First-principles data

[transition-state theory on rev-vdW-DF2//r²SCAN+rVV10] 2×2 adatom structure of clean Ge(111), reaction Si3H8(g) → SiH(SiH3)2* + H* (dissociative adsorption; SiH(SiH3)2 goes to the Ge rest atom and H to the Ge adatom) at an adatom and the nearest rest atom (bare Ge and bare Ge), 1.66 nm² cell (remark: r2SCAN+rVV10 missed its lab check on barriers): lg(k/s⁻¹), adsorbed state → TS, at 300 °C = 5.8, lg(k/s⁻¹), adsorbed state → TS, at 400 °C = 6.8, lg(k/s⁻¹), adsorbed state → TS, at 500 °C = 7.5
[transition-state theory on r²SCAN+rVV10] α-cristobalite SiO2(101) at a hydroxyl coverage of 4.9 nm⁻² (one OH per silanol Si), reaction Y-O-H* + InMe3 → Y-O-InMe2* + CH4 (next cycle's ligand exchange; following O-H* + YCp3 → O-Y(C5H5)2* + CpH and then O-Y(C5H5)2* + H2O → O-Y(C5H5)(OH)* + CpH and then O-Y(C5H5)(OH)* + H2O → O-Y(OH)2* + CpH; the grafted Y is bonded to three O and one OH of the surface), 1.63 nm² cell (remark: this method missed its lab check on barriers; a surface group had already gained or lost an atom, unlike in the equation; the reference surface relaxed to a lower form; the starting fragment isn't quite the equation's): log10(kf/s⁻¹) at 400 °C starting from the adsorbed pre-reaction complex = 4.7
[transition-state theory on r²SCAN+rVV10] β-Si3N4(0001) with 6.0 NH2 and 6.0 NH per nm², reaction N-SiH2(NEt2)* + NH2 → N-SiH2(NH2)* + NEt2 (ligand's substitution by a radical; following N-H* + SiH2(NEt2)2 → N-SiH2(NEt2)* + HNEt2; the grafted Si is bonded to one NH of the surface), 1.50 nm² cell (remark: not checked against measurements): base-10 logarithm of the rate constant (s⁻¹) at 300 °C, with the start of the path as the reference state = 9.1, base-10 logarithm of the rate constant (s⁻¹) at 400 °C, with the start of the path as the reference state = 9.4
[transition-state theory on rev-vdW-DF2//r²SCAN+rVV10] hydroxylated α-Al2O3(0001) with 15.3 bridging OH per nm², reaction O-H* + SiH2(NMe2)2 → O-SiH2(NMe2)* + HNMe2 (first ligand exchange), 1.37 nm² cell (remark: r2SCAN+rVV10 missed its lab check on barriers): log10(kf/s⁻¹) at 100 °C starting from the adsorbed pre-reaction complex = 5.8, log10(kf/s⁻¹) at 200 °C starting from the adsorbed pre-reaction complex = 7.1, log10(kf/s⁻¹) at 300 °C starting from the adsorbed pre-reaction complex = 7.9, log10(kf/s⁻¹) at 400 °C starting from the adsorbed pre-reaction complex = 8.5
[transition-state theory on HSE06-D3(BJ)//r²SCAN+rVV10] hydrogen-passivated silicon (110) surface outside the reaction site, reaction SiH3Cl(g) → SiH3* + Cl* (dissociative adsorption) at two top atoms that face each other across a trough (bare Si and bare Si), 1.25 nm² cell (remark: r2SCAN+rVV10 missed its lab check on barriers): lg(k/s⁻¹), adsorbed state → TS, at 800 °C = 10.0, lg(k/s⁻¹), adsorbed state → TS, at 1000 °C = 10.3
[transition-state theory on r²SCAN+rVV10] Si0.5Ge0.5(100)-(2×1), with one F on each dimer atom, etch step (*Ge)2(*SiF)GeF + HF(g) → (*Ge)2GeF2 + *SiHF (HF breaking the Ge-Si dimer bond), 1.22 nm² cell (remark: this method missed its lab check on barriers; one random arrangement of the alloy): log10 of the rate coefficient in s⁻¹ for crossing the activation barrier from the adsorbed state, 25 °C = -14.5, log10 of the rate coefficient in s⁻¹ for crossing the activation barrier from the adsorbed state, 250 °C = -2.7, log10 of the rate coefficient in s⁻¹ for crossing the activation barrier from the adsorbed state, 600 °C = 3.5